| Formula | Space group | Method | Result | experimental value |
|---|---|---|---|---|
| Ag1 Cs1 O1 | Cmcm | r2SCAN+rVV10 | density 4.91 g/cm³; energy above competing phases 49 meV/atom; cohesive energy 3.10 eV/atom | Ag1 Cs1 O1 (KAgO type, I-4): density = 5.26 g/cm³ (X-ray density) |
| I5 Lu4 Rh1 | C2/m | r2SCAN+rVV10 | magnetic moment 0.00 μB per atom | - |
| Ir4Zn3Ge | Im-3m | r2SCAN meta-GGA | energy above competing phases 9 meV/atom; states at Fermi level 0.24 per eV per atom | - |
| F6 Li1 Na1 Pb2 | R3 | a switching path (energies and Berry phases in r2SCAN) | ideal switching field 31.3 MV/cm | - |
| S2 W1 | R3m | r2SCAN meta-GGA | electron effective mass 0.52 electron masses | - |
| Ag1 Cu1 S2 Tl2 | P2_1/c | r2SCAN meta-GGA | density 6.85 g/cm³; energy above competing phases 45 meV/atom; cohesive energy 3.09 eV/atom | - |
| Cd1 O6 Ra2 W1 | Fm-3m | HSE06 hybrid DFT | theoretical band gap 4.65 eV | - |
| Br4 Mg1 Mn1 | R-3m | r2SCAN+U+rVV10, averaged at 300 K | mean hole mass 2.33 mₑ | - |